DFT results

r2SCAN+rVV10 gives the etch step (*O)3SiF + H2S(g) → (*O)2SiF(SH) + *OH (H2S breaking the Si-O back bond) on amorphous SiO2 with 4.1 OH per nm² (at the Si that starts bonded to F at 1.58, O at 1.60, O at 1.61 and O at 1.63 Å, whose 1.63 Å bond breaks, 1.45 nm² cell) (remark: one patch of a glass that a learned potential made; one site of one small amorphous model; the reference surface relaxed to a lower form; the surface is metastable, as it has a lower form) a ΔZPE‡ (relative to the adsorbed state) of -0.06 eV, a zero-point correction to the barrier measured from the separated reactants of 0.01 eV, a ΔZPE for reactant adsorption of 0.06 eV and a ΔZPE of reaction, from isolated reactants to product of 0.12 eV.
r2SCAN+rVV10 gives the reaction GeH3* → GeH* + H2(g) (elimination from an adsorbed fragment; the group's H leaves with one of its own H atoms) at the two atoms of one dimer (Si-GeH3 and Si-H) on otherwise H-terminated Si(001)-(2×1) (surface supercell of 2.36 nm²) (remark: the surface rearranged as it relaxed) a zero-point correction to the activation barrier of -0.11 eV and a change in zero-point energy on reaction to the separated products of -0.16 eV.
r2SCAN+rVV10 predicts that the reaction O-H* + ZnEt2 → O-ZnEt* + C2H6 (first ligand exchange) on non-crystalline InGaZnO₄ with 6.9 surface OH per nm² (surface supercell of 1.16 nm²) (remark: one patch of a glass that a learned potential made) has a ΔZPE‡ (transition state minus adsorbed state) of -0.11 eV, a difference in zero-point energy between the transition state and the separated reactants of -0.11 eV, a zero-point correction to E_ads before reaction of 0.01 eV and a zero-point vibrational energy (ZPVE) correction to the reaction energy between separated reactants and separated products of 0.00 eV.
r2SCAN+rVV10 gives the reaction SiH2Cl2(g) → SiHCl2* + H* (dissociative adsorption; SiHCl2 goes to the Ge atom and H to the Si atom) at neighbouring atoms of two dimers in one row (bare Si and bare Ge) on 2×1 reconstruction of the clean Si(001) surface (surface supercell of 2.36 nm²) a ΔZPE‡ (transition state minus adsorbed state) of -0.06 eV, a difference in zero-point energy between the transition state and the separated reactants of -0.05 eV and a zero-point correction to E_ads before reaction of 0.01 eV.
r2SCAN+rVV10 predicts that the reaction O-H* + SiMe3(NMe2) → O-SiMe3* + HNMe2 (first ligand exchange) on AlN(101̄0) surface with every top-layer Al capped by one OH and every top-layer N capped by one H (surface supercell of 0.93 nm²) has a ΔZPE‡ (transition state minus adsorbed state) of 0.01 eV, a difference in zero-point energy between the transition state and the separated reactants of 0.02 eV, a zero-point correction to E_ads before reaction of 0.00 eV and a zero-point vibrational energy (ZPVE) correction to the reaction energy between separated reactants and separated products of 0.05 eV.
r2SCAN+rVV10 predicts that the reaction Si3H8(g) → Si2H5* + SiH3* (dissociative adsorption) at the two atoms of one dimer (bare Ge and bare Ge) on otherwise H-terminated Ge(001)-(2×1) (surface supercell of 2.56 nm²) has a ΔZPE‡ (transition state minus adsorbed state) of 0.02 eV, a difference in zero-point energy between the transition state and the separated reactants of 0.04 eV and a zero-point correction to E_ads before reaction of 0.02 eV.
r2SCAN+rVV10 gives the reaction O-H* + MoF6 → O-MoF5* + HF (first ligand exchange) on hydroxylated α-Al2O3(0001), with 15.3 bridging OH per nm² (1.37 nm² cell) a zero-point correction to the activation barrier (from an intermediate) of -0.03 eV, a difference in zero-point energy between the transition state and the separated reactants of -0.10 eV, a zero-point correction to E_ads before reaction of -0.01 eV and a zero-point vibrational energy (ZPVE) correction to the reaction energy between separated reactants and separated products of -0.10 eV.
r2SCAN+rVV10 gives the etch step *WBr3 + *Br → WBr4(g) (the W is an adatom, and takes Br from the terrace) on W(110) with 3.5 Br per nm² on its terrace (1.13 nm² cell) (remark: the initial surface has a lower form; the saddle covers only part of the step; the saddle may be that of another motion) a zero-point correction to the activation barrier of 0.00 eV.
r2SCAN+rVV10 gives the reaction C (adatom) + Si (top layer) → C (top layer) + Si (adatom) (an adatom's exchange into the top layer) on clean Si(001)-2×1 at an in-plane strain of −3.0% (surface supercell of 2.22 nm²) a zero-point correction to the activation barrier of -0.04 eV and a zero-point energy correction to the reaction energy of -0.01 eV.
r2SCAN+rVV10 gives the reaction Cl* + H* → HCl(g) (recombinative desorption) at neighbouring atoms of two dimers in one row (Si-Cl and Si-H) on otherwise clean Si₀.₂₅Ge₀.₇₅(001) 2×1 surface (surface supercell of 2.51 nm²) (remark: one random arrangement of the alloy; the saddle may be that of another motion) a zero-point correction to the activation barrier of -0.05 eV.
r2SCAN+rVV10 gives the etch step (*N)2(*NH)SiF + H2O(g) → (*N)(*NH)SiF(OH) + *NH (H2O breaking the Si-N back bond (to *N)) on NH₂/NH-terminated a-Si₃N₄ (4.3 NH₂ nm⁻², 4.3 NH nm⁻²) (Si site, starting coordination 1 F (1.61 Å) + 3 N (1.70, 1.78, 1.82 Å), rupture of the 1.82 Å bond, lateral cell area 1.16 nm²) (remark: one patch of a glass that a learned potential made; one site of one small amorphous model; the surface is metastable, as it has a lower form) a ΔZPE‡ (relative to the adsorbed state) of 0.03 eV, a zero-point correction to the barrier measured from the separated reactants of 0.12 eV and a ΔZPE for reactant adsorption of 0.08 eV.
r2SCAN+rVV10 gives the reaction O-H* + O-HfCl3* → (O)2HfCl2* + HCl (later ligand exchange; following O-H* + HfCl4 → O-HfCl3* + HCl; the grafted Hf is bonded to two O and one OH of the surface) on hydroxylated monoclinic ZrO₂(001) with 7.5 bridging OH/nm² (surface supercell of 1.07 nm²) (remark: the saddle may be that of another motion) a zero-point correction to the activation barrier of -0.10 eV.
r2SCAN+rVV10 gives the reaction C2H5* → H* + C2H4(g) (β-hydride elimination; the group's β H atom goes to a surface Ga atom that is bonded to its site) at the two atoms of one dimer (As-C2H5 and bare As) on β2(2×4) reconstruction of otherwise bare GaAs(001) (outermost-layer dimer, 2.55 nm² slab cell) (remark: the saddle covers only part of the step) a zero-point correction to the activation barrier of -0.22 eV.